At the r2SCAN+rVV10 level, In2 Mg1 Te4 (No. 82) shows a vibrational free energy F<sub>vib</sub> at T = 50 K of 21 meV per atom, a vibrational free energy F<sub>vib</sub> at T = 100 K of 13 meV per atom, a vibrational free energy F<sub>vib</sub> at T = 200 K of -15 meV per atom, a vibrational free energy F<sub>vib</sub> at T = 298 K of -55 meV per atom, a vibrational free energy F<sub>vib</sub> at T = 600 K of -222 meV per atom and a vibrational free energy F<sub>vib</sub> at T = 1000 K of -503 meV per atom.
According to r2SCAN meta-GGA, F1 O3 Se1 Y1 (No. 11) has a vibrational free energy F<sub>vib</sub> at T = 50 K of 60 meV per atom, a vibrational free energy F<sub>vib</sub> at T = 100 K of 57 meV per atom, a vibrational free energy F<sub>vib</sub> at T = 200 K of 44 meV per atom, a vibrational free energy F<sub>vib</sub> at T = 298 K of 22 meV per atom, a vibrational free energy F<sub>vib</sub> at T = 600 K of -80 meV per atom and a vibrational free energy F<sub>vib</sub> at T = 1000 K of -272 meV per atom.
According to r2SCAN meta-GGA, Ir1 Si1 Ta1 (No. 216) has a vibrational free energy F<sub>vib</sub> at T = 50 K of 39 meV per atom, a vibrational free energy F<sub>vib</sub> at T = 100 K of 36 meV per atom, a vibrational free energy F<sub>vib</sub> at T = 200 K of 22 meV per atom, a vibrational free energy F<sub>vib</sub> at T = 298 K of -3 meV per atom, a vibrational free energy F<sub>vib</sub> at T = 600 K of -120 meV per atom and a vibrational free energy F<sub>vib</sub> at T = 1000 K of -334 meV per atom.
According to r2SCAN meta-GGA, Al1 B6 O18 Sr6 Y1 (No. 148) has a vibrational free energy F<sub>vib</sub> at T = 50 K of 90 meV per atom, a vibrational free energy F<sub>vib</sub> at T = 100 K of 88 meV per atom, a vibrational free energy F<sub>vib</sub> at T = 200 K of 80 meV per atom, a vibrational free energy F<sub>vib</sub> at T = 298 K of 64 meV per atom, a vibrational free energy F<sub>vib</sub> at T = 600 K of -14 meV per atom and a vibrational free energy F<sub>vib</sub> at T = 1000 K of -170 meV per atom.